Computed values

When CsSnBi (P6<sub>3</sub>mc, No. 186) is calculated with PET-MAD-S 1.6 (machine-learned potential), the G<sub>H</sub> is 10.81 GPa, the E<sub>Hill</sub> is 27.01 GPa, the stiffness matrix element C11 is 31.07 GPa, the stiffness matrix element C12 is 11.60 GPa, the stiffness matrix element C13 is 11.40 GPa and the stiffness matrix element C33 is 30.47 GPa.

When a neutral hydrogen interstitial (H<sub>i</sub>) in SnGe<sub>14</sub>Si (R3m, No. 160) (48 atoms/cell) is calculated with WC (remark: doubtful), the M<sub>tot</sub> per cell is 0.374 Bohr magnetons and the maximum site-projected spin moment is 0.082 Bohr magnetons.

We ran HISS+SOC on MgCdSTe (11-20) (R3m, No. 160) (10.8-Å-thick slab) and found that its ionisation energy is 5.90 eV.

When a neutral W vacancy in WRu3Si2 (P4/mmm) (24-atom cell) is calculated with BLYP, the N(E) within ~0.4 eV of E<sub>F</sub> is 0.491 states/eV per atom.

We ran optB88-vdW on RhPtNi<sub>2</sub> (100) (I-4m2, No. 119) (7.3-Å-thick slab) (remark: doubtful: it includes the strain energy of another functional's geometry) and found that its surface energy σ is 2.42 J/m².

We ran r2SCAN on nitrogen substituting for oxygen (N<sub>O</sub>) (next to 1 Mn) in Sr<sub>4</sub>RuMnO<sub>8</sub> (Cmmm, No. 65) (1 out of 16) (remark: not the ground state; doubtful) and found that its substitution energy E<sub>sub</sub> is 4.54 eV.

When SrMgAg (001) (Pnma, No. 62) (8.8-Å-thick slab) is calculated with vdW-DF-cx, the surface energy σ is 0.95 J/m².

We ran WC on FeCo<sub>5</sub>Al<sub>6</sub> (010) (Cmmm, No. 65) (6.0-Å-thick slab) and found that its workfunction is 4.73 eV.

When LaY<sub>4</sub>P<sub>5</sub> (Immm, No. 71) is calculated with r2SCAN, the calculated bandgap is 0.00 eV.

When Mo<sub>2</sub>Pt<sub>4</sub>Ni<sub>3</sub> (C2/m, No. 12) is calculated with MACE-MPA-0 (machine-learned potential), the volume is 14.0 Å³/atom.

We ran PBEsol on Zr<sub>6</sub>CO<sub>2</sub> (P-31m, No. 162) and found that its formation energy per atom is -1.48 eV per atom.

We ran r2SCAN on a substitutional chromium atom (Cr<sub>Ge</sub>) in Ge (P-3m1, No. 164) (1 out of 36) (remark: doubtful) and found that its substitution energy E<sub>sub</sub> is 1.71 eV.

We ran SCAN on lithium substituting for magnesium (Li<sub>Mg</sub>) in C15b MgLaNi<sub>4</sub> (1 out of 4) and found that its N(E) within ~0.4 eV of E<sub>F</sub> is 0.755 states/eV per atom.

When a neutral tellurium vacancy (V<sub>Te</sub>) (site 2 of 7) in Hg<sub>4</sub>Zn<sub>3</sub>Te<sub>7</sub> (Cm, No. 8) (42-atom cell, chemical potentials of the pure elements) is calculated with HSE06 (remark: doubtful: it includes the strain energy of another functional's geometry), the formation energy is 2.04 eV.

We ran PET-OMat-S (machine-learned potential) on Ti<sub>4</sub>MoCo<sub>3</sub> (P4/mmm, No. 123) and found that its volume is 13.9 Å³/atom.

We ran r2SCAN on CsRbPtC2 (P3m1) (remark: doubtful) and found that its hole effective mass m<sub>h</sub>* harmonically averaged over directions is 0.368 mₑ.